When CsFeAsF6 (C2) is calculated with r²SCAN+U shifted to the HSE06 gap, the absorption threshold for vertical transitions at α = 1 μm⁻¹ is 5.51 eV, the theoretical onset energy in excess of the band gap E_g is 1.43 eV, the absorption threshold for vertical transitions at α = 10 μm⁻¹ is 6.08 eV, the direct absorption coefficient at 589 nm is 0.00 per μm and the limiting efficiency of a 0.5-micrometre-thick solar cell based on the direct absorption spectrum is 0.0 %. When CsInSnBr6 (P312) is calculated with r²SCAN+rVV10 shifted to the HSE06 gap, the absorption threshold for vertical transitions at α = 1 μm⁻¹ is 3.17 eV, the theoretical onset energy in excess of the band gap E_g is 0.24 eV, the absorption threshold for vertical transitions at α = 10 μm⁻¹ is 4.40 eV, the direct absorption coefficient at 589 nm is 0.00 per μm and the limiting efficiency of a 0.5-micrometre-thick solar cell based on the direct absorption spectrum is 0.7 %. We ran r²SCAN shifted to the HSE06 gap with spin–orbit coupling on CaPb2SnBr8 (P2/m) and found that its absorption threshold for vertical transitions at α = 1 μm⁻¹ is 2.89 eV, its theoretical onset energy in excess of the band gap E_g is 0.32 eV, its absorption threshold for vertical transitions at α = 10 μm⁻¹ is 3.03 eV, its direct absorption coefficient at 589 nm is 0.00 per μm and its limiting efficiency of a 0.5-micrometre-thick solar cell based on the direct absorption spectrum is 5.1 %. We ran r²SCAN+U shifted to the HSE06 gap on FeHf(SO4)3 (Cc) and found that its absorption threshold for vertical transitions at α = 1 μm⁻¹ is 3.92 eV, its theoretical onset energy in excess of the band gap E_g is 0.06 eV, its absorption threshold for vertical transitions at α = 10 μm⁻¹ is 6.37 eV, its direct absorption coefficient at 589 nm is 0.00 per μm and its limiting efficiency of a 0.5-micrometre-thick solar cell based on the direct absorption spectrum is 0.1 %. When Rb3CrCl6 (R-3c) is calculated with r²SCAN+U+rVV10 shifted to the HSE06 gap, the absorption threshold for vertical transitions at α = 1 μm⁻¹ is 4.35 eV, the theoretical onset energy in excess of the band gap E_g is 0.15 eV, the absorption threshold for vertical transitions at α = 10 μm⁻¹ is 4.77 eV, the direct absorption coefficient at 589 nm is 0.00 per μm and the limiting efficiency of a 0.5-micrometre-thick solar cell based on the direct absorption spectrum is 0.0 %. When C8H24As6BiN2RbS12 (R-3) is calculated with r²SCAN shifted to the HSE06 gap with spin–orbit coupling, the absorption threshold for vertical transitions at α = 1 μm⁻¹ is 2.76 eV, the theoretical onset energy in excess of the band gap E_g is 0.21 eV, the absorption threshold for vertical transitions at α = 10 μm⁻¹ is 2.76 eV, the direct absorption coefficient at 589 nm is 0.00 per μm and the limiting efficiency of a 0.5-micrometre-thick solar cell based on the direct absorption spectrum is 7.0 %. When Cs2RbCd2F7 (I4/mmm) is calculated with r²SCAN shifted to the HSE06 gap, the absorption threshold for vertical transitions at α = 1 μm⁻¹ is 7.02 eV, the theoretical onset energy in excess of the band gap E_g is 1.30 eV, the absorption threshold for vertical transitions at α = 10 μm⁻¹ is 7.51 eV, the direct absorption coefficient at 589 nm is 0.00 per μm and the limiting efficiency of a 0.5-micrometre-thick solar cell based on the direct absorption spectrum is 0.0 %. When BiMgInCl6 (P-31c) is calculated with r²SCAN+rVV10 shifted to the HSE06 gap, the absorption threshold for vertical transitions at α = 1 μm⁻¹ is 3.72 eV, the theoretical onset energy in excess of the band gap E_g is 0.13 eV, the absorption threshold for vertical transitions at α = 10 μm⁻¹ is 3.94 eV, the direct absorption coefficient at 589 nm is 0.00 per μm and the limiting efficiency of a 0.5-micrometre-thick solar cell based on the direct absorption spectrum is 0.5 %. When Rb2HfBr2Cl4 (I4/mmm) is calculated with r²SCAN+rVV10 shifted to the HSE06 gap, the absorption threshold for vertical transitions at α = 1 μm⁻¹ is 4.97 eV, the theoretical onset energy in excess of the band gap E_g is 0.18 eV, the absorption threshold for vertical transitions at α = 10 μm⁻¹ is 5.14 eV, the direct absorption coefficient at 589 nm is 0.00 per μm and the limiting efficiency of a 0.5-micrometre-thick solar cell based on the direct absorption spectrum is 0.0 %. We ran r²SCAN shifted to the HSE06 gap on Cm2O2(SO4) (C2/c) and found that its absorption threshold for vertical transitions at α = 1 μm⁻¹ is 6.18 eV, its theoretical onset energy in excess of the band gap E_g is 0.24 eV, its absorption threshold for vertical transitions at α = 10 μm⁻¹ is 6.31 eV, its direct absorption coefficient at 589 nm is 0.00 per μm and its limiting efficiency of a 0.5-micrometre-thick solar cell based on the direct absorption spectrum is 0.0 %. When LiBaPrO3 (P21/m) is calculated with r²SCAN shifted to the HSE06 gap (remark: 4f levels left out), the absorption threshold for vertical transitions at α = 1 μm⁻¹ is 4.52 eV, the theoretical onset energy in excess of the band gap E_g is 0.46 eV, the absorption threshold for vertical transitions at α = 10 μm⁻¹ is 5.37 eV, the direct absorption coefficient at 589 nm is 0.00 per μm and the limiting efficiency of a 0.5-micrometre-thick solar cell based on the direct absorption spectrum is 0.0 %. When BaCaReN3 (P63/mmc) is calculated with r²SCAN shifted to the HSE06 gap, the absorption threshold for vertical transitions at α = 1 μm⁻¹ is 3.69 eV, the theoretical onset energy in excess of the band gap E_g is 0.37 eV, the absorption threshold for vertical transitions at α = 10 μm⁻¹ is 4.14 eV, the direct absorption coefficient at 589 nm is 0.00 per μm and the limiting efficiency of a 0.5-micrometre-thick solar cell based on the direct absorption spectrum is 0.6 %.